First-principles data

At the PBEsol level, monoclinic InAlSi2O7 in C2 shows a formation energy of -2.61 eV atom⁻¹.

According to r2SCAN+D3(BJ), InGa2B2As5 in R3m (remark: doubtful: it includes the strain energy of another functional's geometry) has a formation energy of -0.02 eV atom⁻¹.

According to PBEsol, monoclinic SnMgCu2SSe3 in Cm has a formation energy of -0.52 eV atom⁻¹.

According to r2SCAN+D3(BJ), rhombohedral Zn5S2Te3 in R3m has a formation energy of -0.65 eV atom⁻¹.

According to HSE06, trigonal Sn3Pd2 in P-3m1 has a formation energy of -0.42 eV atom⁻¹.

At the PET-OMat-S (machine-learned potential) level, trigonal Ga3In3Y2As8 in P3m1 shows a formation energy of -0.42 eV atom⁻¹.

According to PBEsol, orthorhombic Co4La2Si3Ge in Amm2 (remark: doubtful: it relaxed to a cell whose proportions differ from the given one's by over 8%) has a formation energy of -0.74 eV atom⁻¹.

According to LDA, trigonal Rh3P3ICl5 in P31m has a formation energy of -0.86 eV atom⁻¹.

At the BLYP level, hexagonal YBa in P-6m2 shows a formation energy of 0.25 eV atom⁻¹.

According to r2SCAN, tetragonal Fe6SbSi in P4/mmm (remark: doubtful: it relaxed to a cell whose proportions differ from the given one's by over 8%) has a formation energy of -0.01 eV atom⁻¹.

According to PBEsol, Ag4In in C2/m has a formation energy of -0.06 eV atom⁻¹.

According to LDA, TiO2 in Ibam (remark: doubtful: it includes the strain energy of another functional's geometry) has a formation energy of -3.18 eV atom⁻¹. Measurements on TiO2 (phase not stated) find a formation enthalpy of -944.7 kJ/mol (298 K).

At the PBEsol level, tetragonal Cd2Pt2La in I4/mmm shows a formation energy of -0.67 eV atom⁻¹.

At the optB88-vdW level, GaAl3As3Sb in P3m1 shows a formation energy of -0.44 eV atom⁻¹.

According to r2SCAN+D3(BJ)-ATM, Na2Li2ZrO4 in C2/m (remark: doubtful: it includes the strain energy of another functional's geometry) has a formation energy of -2.54 eV atom⁻¹.

At the PBEsol level, rhombohedral Cd3BeTe4 in R3m shows a formation energy of -0.31 eV atom⁻¹.